Computed values

Task: estimate the r2SCAN+rVV10 result for an F atom (bonded to W) of intact adsorbed WF6 on distorted, bare (100) slab of cubic TaN (surface coverage 0.65 nm⁻²) (remark: the thin slab distorts; the surface is metastable, as it has a lower form; a lower magnetic state wasn't used; a bond of the surface opens).
Answer: bond length F-W 1.91 Å and height above the adsorbate-free surface's top heavy atom 3.5 Å